## CH2C(O)CHC/Mo(110)
RPBE//rev-vdW-DF2 results
remark: the same calculation in rev-vdW-DF2 missed its lab check
formation energy (against CH4(g), H2O(g) and H2(g)): 4.29 eV

## Cr(CO)6 adsorbed on Ru(0001), with a quarter layer of O in hcp hollows (2×2), coverage 0.99 per nm², intact
r²SCAN+rVV10 results
remark: not checked against measurements; at best metastable, as a reacted form is lower in r2SCAN+rVV10
adsorption energy (negative if bound): -3.10 eV

## diamond cubic Si (Fd-3m), C on Si's site next to a vacancy of Si, in its lowest form at each charge
HSE06 results
remark: the spin is unsure
transition level above valence band (0/-1): 0.60 eV
pressure coefficient of the transition level's height above the valence band (0/-1): -18 meV/GPa
pressure coefficient of the transition level's depth below the conduction band (0/-1): 0 meV/GPa

## Si_Mo point defect in suspended monolayer 2H-MoS2
dielectric-dependent range-separated hybrid r²SCAN results
remark: such values missed their lab check
transition level above valence band (+1/0): 0.38 eV
transition level below conduction band (+1/0): 2.37 eV
transition level relative to the vacuum level (+1/0): -6.28 eV
transition level above valence band (0/-1): 1.57 eV
transition level below conduction band (0/-1): 1.19 eV
transition level relative to the vacuum level (0/-1): -5.09 eV

## O vacancy in the vicinity of the a-SiO2/a-Al2O3 interface, 1.2 Å into the amorphous Al2O3 from interface 1, at a site bonded to 3 Al
HISS results
remark: one site in one model; a nearby site is lower; a lower state of another sort isn't counted; includes a wider rearrangement of the stack; a lower structure may be missing; the same calculation in HSE06 missed its lab check
effective correlation energy U (charge +1): -0.23 eV

## monoclinic hafnia (P21/c, #14), aluminum–nitrogen defect pair (Al(Hf)–N(O)), charge +2, at a 3-fold site of O, C1 symmetry
RPBE at r²SCAN's lattice results
mean distance from N to 2 O neighbours (for the defect's N): 1.456 Å

## N2/Ni(111)
detailed balance with unit sticking on rev-vdW-DF2 results
remark: this method missed its lab check on binding energies
log10 of the desorption rate constant in s⁻¹ (200 °C): 10.0
log10 of the desorption rate constant in s⁻¹ (300 °C): 10.9
log10 of the desorption rate constant in s⁻¹ (400 °C): 11.4

## interstitial F in amorphous In-Ga oxide (In:Ga = 1:2), Fermi level at the conduction band minimum, against ½F2
HSE06 (relaxed in HSE06) results
remark: a learned potential made the glass; not checked against measurements
standard deviation over sites of the formation energy (charge -1): 0.28 eV

## atomic Zr adsorbed on Si-terminated ZrSi2(021) (axes c < a < b)
r²SCAN+rVV10//rev-vdW-DF2 results
remark: the same calculation in rev-vdW-DF2 missed its lab check
formation energy (against Zr(s)): -0.54 eV

## surface-bound Ni(CH3CH(CH3)NC(CH3)NC(CH3)CH3) on the aluminum/nickel-terminated (110) facet of NiAl
r²SCAN+rVV10//rev-vdW-DF2 results
remark: the same calculation in rev-vdW-DF2 missed its lab check
formation energy (against Ni(s), CH4(g), NH3(g) and H2(g)): 7.83 eV

## wurtzite GaN with Sc on 20.8% of the cation sites, stress-free, one quasi-random Ga38Sc10N48 cell, lowest unconstrained path found for polarization reversal in 48 formula units
LDA results
remark: not checked against measurements
switching barrier: 97.6 meV per formula unit

## zincblende aluminium phosphide, phosphorus-site oxygen (O(P)), charge +1, O relaxed off the site, no free-carrier scattering, 1e20 defects/cm³
PBEsol (partly with r²SCAN force constants) + T-matrix and Boltzmann transport results
remark: the same calculation in r2SCAN missed its lab check on dopants that give free carriers; the defect's scattering is probably a little low
reduction of the lattice thermal conductivity at 300 K: 50 %
added thermal resistivity at 300 K: 12 m K/kW

## gaseous HfF3Cl, name: chlorotrifluorohafnium
CCSD(T)//ωB97X-D3(BJ) results
remark: not checked against measurements
vertical ionization energy: 12.66 eV
adiabatic ionization energy: 12.06 eV
adiabatic electron affinity: 0.64 eV
anion vertical detachment energy: 2.21 eV

## an isolated pair of neutral Fe and Te atoms, lowest electronic state found, the interaction energy over the bare nuclei's repulsion
scalar-relativistic r²SCAN results
remark: not checked against measurements
screening function (0.7 Å apart): 0.0232
screening function (0.8 Å apart): 0.0163
screening function (0.9 Å apart): 0.0117
screening function (1 Å apart): 0.00833
screening function (1.1 Å apart): 0.00579
screening function (1.2 Å apart): 0.00403

## interstitial O at the Σ5 (310)[001] symmetric tilt grain boundary in L12 Al3Sc, one solute atom per 1.06 nm²
r²SCAN results
remark: not checked against measurements
Rice-Wang change in the work of separation per solute atom (negative if embrittling) (solute at its most stable site on either fracture surface): -1.02 eV
change in the work of separation per area (solute at its most stable site on either fracture surface): -0.15 J/m²
free-surface segregation energy from an interstitial site in bulk Al3Sc (negative if bound) (solute at its most stable site on either fracture surface): -1.94 eV

## gas-phase reaction Si(OEt)4 → SiH(OEt)3 + MeCHO
CCSD(T)//PBE0-D3(BJ) results
remark: not checked against measurements
activation enthalpy at 298 K (one step): 310.6 kJ/mol